## indium(I) bromide in Cmcm, #63
r²SCAN+rVV10 results
density: 5.20 g/cm³
energy above competing phases: -19 meV/atom
cohesive energy: 2.81 eV/atom
measured: density 4.96 g/cm³ (orthorhombic)

## LuNi$_2$ Laves phase
DFT-r2SCAN results
density: 11.31 g/cm³
energy above competing phases: -30 meV/atom
cohesive energy: 5.01 eV/atom
states at Fermi level: 0.57 per eV per atom

## Ti$_7$Al$_{24}$Sb in P4/mmm, #123
DFT-r2SCAN results
density: 3.57 g/cm³
energy above competing phases: 88 meV/atom
cohesive energy: 4.11 eV/atom
states at Fermi level: 0.26 per eV per atom

## Cu$_2$TiTe$_3$ in C2/m, #12
DFT-r2SCAN results
density: 6.51 g/cm³
energy above competing phases: -20 meV/atom
cohesive energy: 3.70 eV/atom

## cubic potassium fluorosilicate in Fm$\bar{3}$m, #225
r²SCAN+rVV10 results
density: 2.93 g/cm³
energy above competing phases: 5 meV/atom
cohesive energy: 4.79 eV/atom
measured: density 2.66 g/cm³ (cubic)

## SrRhBi in P2$_1$/c, #14
DFT-r2SCAN results
density: 7.99 g/cm³
energy above competing phases: 44 meV/atom
cohesive energy: 3.81 eV/atom
states at Fermi level: 0.26 per eV per atom

## Pd3CuGa in Cmcm
DFT-r2SCAN results
density: 10.79 g/cm³
energy above competing phases: 6 meV/atom
cohesive energy: 4.25 eV/atom
states at Fermi level: 0.27 per eV per atom

## Sr3BiBr3 in I4132
r²SCAN+rVV10 results
density: 4.43 g/cm³
energy above competing phases: 50 meV/atom
cohesive energy: 3.77 eV/atom